{"formula": "gas-phase dissociative electron attachment e⁻ + Ga(hfac) → Ga⁻ + hfac", "case": "hfac: hexafluoroacetylacetonato", "xc": "B2GP-PLYP-D3(BJ)//ωB97X-D3(BJ)", "remark": "not checked against measurements; an atom's spin-orbit lowering may be too small", "thermochemical threshold at 0 K [eV]": 4.66}
{"formula": "IrI3* → IrI2* + I* on Al/Ir-terminated IrAl(110)", "xc": "harmonic transition-state theory on RPBE//rev-vdW-DF2", "log10 of the forward rate constant in s⁻¹ at 200 °C": 11.7, "log10 of the forward rate constant in s⁻¹ at 300 °C": 11.8, "log10 of the forward rate constant in s⁻¹ at 400 °C": 11.9, "base-10 logarithm of the per-site reverse rate constant in s⁻¹ at 300 °C and unit coverages": 7.3}
{"formula": "tetragonal (P42/nmc) HfO2 with Ce on 6.25% of the cation sites, with the dopants filling adjacent cation planes in turn, normal to the polar phase's c axis", "case": "stress-free, Hf30Ce2O64 cell", "xc": "r2SCAN+rVV10", "remark": "this method missed its lab check; functionals disagree widely", "mean static relative permittivity at constant strain": 76.2, "lowest principal static dielectric constant at constant strain": 18.2, "intermediate principal value of the clamped static dielectric tensor": 101.1, "highest principal static relative permittivity at constant strain": 109.2}
{"formula": "bare Cu(110)", "case": "recoil ejection of Cu from the surface, kick along the outward normal to the Cu atom, which has 7 Cu-Cu bonds to the surface and is outermost, 0.72 nm² cell at 0 K", "xc": "r2SCAN molecular dynamics", "remark": "this method missed its lab check on differences between elements' cohesive energies", "min. recoil energy required for ejection [eV]": 4.56, "threshold recoil energy normalized to the frozen-atom removal energy": 1.08}
{"formula": "non-crystalline sp² BN", "case": "one Kr atom, passing through the bottleneck of one cell (ring of 7 B and 7 N), centred 1.55 Å from the nearest atom of the undeformed glass, tightest contact Kr to B at 2.43 Å", "xc": "PBE0-D3(BJ) on r2SCAN+rVV10 geometries", "remark": "not checked against measurements; the glass is a bond-switching model; bonds of the glass change", "activation energy for permeation, from the gas phase to the top of the easiest path through the glass [eV]": 4.63, "bottleneck energy of the easiest diffusion path through the glass, relative to the most stable site [eV]": 4.83}
{"formula": "the gas-phase reaction SiBr3N(CH3)2 → SiBr3NCH3 + CH3", "xc": "ωB97M(2)//PBE0-D3(BJ)", "enthalpy change for the reaction at 298 K [kJ mol⁻¹]": 371.0}
{"formula": "amorphous InGaZnO4", "case": "In atom (bonded to 5 O; 3.16 Å from the defect) at an O vacancy (charge +2; the missing O was bonded to 3 In; nearest metals In at 2.1 Å, In at 2.2 Å, In at 2.2 Å, Zn at 3.0 Å and In at 3.2 Å)", "xc": "LAK on r2SCAN geometries", "remark": "such values missed their lab check, which had only other elements; a learned potential made the glass", "¹¹⁵In nuclear quadrupole coupling constant (C_Q) [MHz]": 189}
{"formula": "ZrO2 in the tetragonal P42/nmc structure with La replacing 6.25% of the cations, charge-balanced by vacancies on 1.56% of the O sites", "case": "on a (001) polar-phase template at -1% epitaxial strain, in its own energetically favored orientation, one Zr30La2O63 quasirandom configuration", "xc": "r2SCAN+rVV10", "density [g/cm3]": 6.147, "ω_eff of the polar phonons [cm-1]": 212}
{"formula": "one Ir atom on free-standing single-layer 1H-MoS2 with 3 vacant S columns around one ring", "case": "at the first-order saddle point of the penetration path", "xc": "r2SCAN+rVV10", "magnitude of z relative to the sheet midplane [Å]": 0.00, "Ir Bader charge [e]": -0.78, "Ir magnetic moment (Hirshfeld) [Bohr magnetons]": 0.03, "total magnetization [Bohr magnetons]": 1, "nearest-neighbor Ir–Mo distance [Å]": 2.31, "ΔE_def(sheet) [eV]": 1.59}
{"formula": "amorphous In-Ga oxide (In:Ga = 3:1)", "case": "In atom (bonded to 6 O; to 5 O without the defect; 2.82 Å from the defect) at interstitial H (charge -1; as a hydroxyl; nearest metals In at 2.5 Å, In at 2.5 Å, In at 2.8 Å, In at 3.0 Å and In at 3.1 Å)", "xc": "r2SCAN meta-GGA", "remark": "not checked against measurements; a learned potential made the glass; it may ionize in a larger cell; metals trap two of the electrons, and in HSE06 such forms are almost never as stable as charge +1; includes a lasting rearrangement of the glass; without the cell's charged background, about 0.2 eV higher per unit of positive charge; with the core hole its sign may differ", "In 1s XPS binding energy shift (initial-state approximation) referenced to the mean of all In sites in the defect-free film [eV]": 0.01, "In 1s binding energy shift in the initial-state approximation, relative to the same atom without the defect [eV]": 0.07}
{"formula": "monoclinic hafnium oxide", "sg": "P21/c", "case": "substitutional tellurium impurity at the oxygen site (TeO), O site surrounded by 3 Hf atoms averaging 2.08 Å away, m_tot(q = +2) = 0 μB, m_tot(q = +1) = 1 μB", "xc": "HISS", "remark": "it has rearranged away from the named sites; one charge is never the lowest (negative U); this method missed its lab check", "(2+/+) defect level above the top of the valence band [eV]": 3.68, "(2+/+) defect level below the bottom of the conduction band [eV]": 2.90}
{"formula": "As replacing Si at the coincidence-lattice interface between Si-terminated CoSi2(111) and N-terminated TaN(0001) in the WC structure", "case": "0.86 nm² of interface per solute atom, surface cell ratio 7:12, relative rotation 10.9°, residual TaN strain -2.2% / -2.2%", "xc": "GGA-PBEsol", "remark": "the same calculation in r2SCAN missed its lab check; an idealized interface, with no sites tried inside the TaN; a lower structure may exist; the clean interface may be only metastable; the conductor would break within itself first; the fracture surfaces are metastable", "Rice-Wang change in cleavage work per impurity atom (negative when embrittling), impurity left on the CoSi2 side of the cleaved interface [eV]": -1.07}